[LC-ωPBE-D3(BJ)/SMD//B3LYP-D4] Si(OH)3(OBF(OH)) + H2O2 → BF(OH)(OOH) + Si(OH)4 (in water), undissociated molecules at 1 mol/L in pure water, no explicit solvent (remark: checked against only a few measurements): Gibbs free energy of reaction at 25 °C = 11.5 kJ mol⁻¹
[r2SCAN-D4/SMD//B3LYP-D4] reaction of NH2OH with GeH(GeH3)3 in water to give Ge(GeH3)3(ONH2) and H2, undissociated molecules at 1 mol/L in pure water, no explicit solvent (remark: checked against only a few measurements): Gibbs free energy of reaction at 25 °C = 7.3 kJ mol⁻¹
[r2SCAN-D4/SMD//B3LYP-D4] reaction of H2O with SiH3(OH) in water to give SiH2(OH)2 and H2, undissociated molecules at 1 mol/L in pure water, no explicit solvent (remark: checked against only a few measurements): Gibbs free energy of reaction at 25 °C = -89.0 kJ mol⁻¹
[LC-ωPBE-D3(BJ)/SMD//B3LYP-D4] aqueous reaction HF + Si(OH)3(Si(OH)3) → SiH(OH)3 + SiF(OH)3, undissociated molecules at 1 mol/L in pure water, no explicit solvent (remark: checked against only a few measurements; the continuum hydrates HF too weakly): Gibbs free energy of reaction at 25 °C = -162.0 kJ mol⁻¹
[PBE0-D3(BJ)/SMD//B3LYP-D4] H2O2 + Hf(OH)3(OHfF2(OH)) → HfF2(OH)(OOH) + Hf(OH)4 (in water), undissociated molecules at 1 mol/L in pure water, no explicit solvent (remark: checked against only a few measurements): Gibbs free energy of reaction at 25 °C = 12.2 kJ mol⁻¹
[ωB97M-V/SMD//B3LYP-D4] the aqueous reaction Si(OH)3(OC(O)(CH3)) + H2O → CH3COOH + Si(OH)4, undissociated molecules at 1 mol/L in pure water, no explicit solvent (remark: checked against only a few measurements): Gibbs free energy of reaction at 25 °C = -23.3 kJ mol⁻¹, reaction energy (electronic, no ZPE or thermal corrections) = -10.1 kJ mol⁻¹
[LC-ωPBE-D3(BJ)/SMD//B3LYP-D4] aqueous reaction H15FSi10 (SMILES F[Si]12[SiH2][SiH]3[SiH2][SiH]([SiH2][SiH]([SiH2]3)[SiH2]1)[SiH2]2) + S(O)2(OH)(OOH) → H15FOSi10 (SMILES F[Si]12O[SiH2][SiH]3[SiH2][SiH]([SiH2][SiH]([SiH2]3)[SiH2]1)[SiH2]2) + H2SO4, undissociated molecules at 1 mol/L in pure water, no explicit solvent (remark: checked against only a few measurements): Gibbs free energy of reaction at 25 °C = -514.1 kJ mol⁻¹
[DLPNO-CCSD(T)/CBS//B3LYP-D4 plus ωB97M-V/SMD solvation] reaction of H2O2 with Si(OH)3(PH2) in water to give H2O and Si(OH)3(OPH2), undissociated molecules at 1 mol/L in pure water, no explicit solvent (remark: checked against only a few measurements): Gibbs free energy of reaction at 25 °C = -412.0 kJ mol⁻¹